At the PBE level, gamma-TiFeH$_2$ (space group Cmmm, orthorhombic) (biaxial ε$_∥$ = -0.8%, (001) plane) shows a maximum distance from H to its first-shell neighbors of 1.969 Å and a strain along the (001) plane normal of 0.789 %.
At the r2SCAN level, tetragonal ordered Li$_3$OCl$_{0.5}$Br$_{0.5}$ (space group P4/mmm, tetragonal) (+2% biaxial (001) strain at constant perpendicular cell length) (remark: doubtful) shows a directional harmonic mean hole mass ⟨1/m$_h$*⟩⁻¹ of 1.231 m0.